Simulation summary

At the PBEsol+SOC level, monoclinic Zr$_{2}$Ti$_{3}$MoN$_{6}$ (Cm, #8) (remark: doubtful: it includes the strain energy of another functional's geometry) shows a formation energy from the elements of -1.64 eV/atom. At the PBE+D3(BJ) level, rhombohedral BiSbSeTe$_{2}$ (R3m, #160) shows a formation energy from the elements of -0.24 eV/atom. According to PET-OMat-S (machine-learned potential), tetragonal ZrCuSi$_{2}$ (P4/nmm, #129) has a formation energy from the elements of -0.52 eV/atom. According to SevenNet-0 (machine-learned potential), tetragonal YSi$_{2}$TaO$_{8}$ (I-4, #82) has a formation energy from the elements of -2.92 eV/atom. At the PET-OMat-S+D3(BJ) (machine-learned potential) level, a sheet of Sb4Te5Se shows a formation energy from the elements of -0.01 eV/atom. According to WC, wolframite-type scandium orthotantalate (remark: doubtful: it includes the strain energy of another functional's geometry) has a formation energy from the elements of -3.26 eV/atom. At the PBE+D3(BJ) level, rhombohedral BiSbTe$_{3}$ (R3m, #160) shows a formation energy from the elements of -0.17 eV/atom. According to PET-OMat-S (machine-learned potential), monoclinic In$_{3}$AlGa$_{2}$N$_{6}$ (C2/m, #12) has a formation energy from the elements of -0.01 eV/atom. At the DFT-PBEsol level, monoclinic ScInGa$_{2}$Al$_{4}$O$_{12}$ (Pm, #6) shows a formation energy from the elements of -2.62 eV/atom. According to DFT-PBEsol, trigonal Al$_{6}$CoNi$_{2}$ (P-31m, #162) has a formation energy from the elements of -0.27 eV/atom. According to PET-OMAD-S (machine-learned potential), a 2D form of rhombohedral GeSb$_{2}$Se$_{2}$Te$_{2}$ (R3m, #160) (1-layer slab) (remark: doubtful: it includes the strain energy of another functional's geometry) has a formation energy from the elements of 0.01 eV/atom. According to MACE-MPA-0 (machine-learned potential), rhombohedral K$_{2}$Sn$_{2}$O$_{3}$ (R-3m, #166) has a formation energy from the elements of -1.56 eV/atom. According to optB88-vdW, orthorhombic La$_{2}$PtAu (Amm2, #38) has a formation energy from the elements of -1.04 eV/atom. At the DFT-PBE level, a sheet of GeSe2 (P-3m1) (1 layer) (remark: doubtful: it includes the strain energy of another functional's geometry) shows a formation energy from the elements of -0.14 eV/atom. According to MS2, MoSeTe (P-6m2) (remark: doubtful: it includes the strain energy of another functional's geometry) has a formation energy from the elements of -0.48 eV/atom. At the rev-vdW-DF2 level, a sheet of ZrBr (R-3m) (1 layer) shows a formation energy from the elements of -1.18 eV/atom.